First-principles data

Q: What does r²SCAN+U, by a search for non-collinear orders give for ZFO (ZnFe2O4) (space group No. 166)?
A: The net moment with spins free to turn is 0.00 μB per formula unit.

Task: estimate the DFT-r2SCAN result for NaCa4(BO3)3 (space group No. 40).
Answer: density 3.09 g/cm³, energy above competing phases 3 meV/atom and cohesive energy 6.16 eV/atom
Experiment gives NaCa4(BO3)3 (Ama2) a density of 3.056 g/cm³ (polycrystal, X-ray density, powder X-ray diffraction).

Task: estimate the DFT-r2SCAN result for copper(I) vanadate (Cu3VO4) (space group No. 15).
Answer: net moment 0.00 μB/atom

Task: estimate the r²SCAN+rVV10 result for Bi3IrI2 (space group No. 12).
Answer: states at Fermi level 0.37 per eV per atom